Calculated properties

* amorphous InGaZnO<sub>4</sub> (a-InGaZnO<sub>4</sub>), O atom (bonded to 1 In and 2 Zn; 3.79 Å from the defect) at interstitial H (charge +1; as a hydroxyl; nearest metals In at 2.5 Å, Ga at 2.5 Å, Zn at 2.5 Å, In at 2.5 Å and In at 3.0 Å): LAK on r2SCAN geometries (remark: such values missed their lab check; a learned potential made the glass) oxygen-17 quadrupolar coupling C_Q 5.40 MHz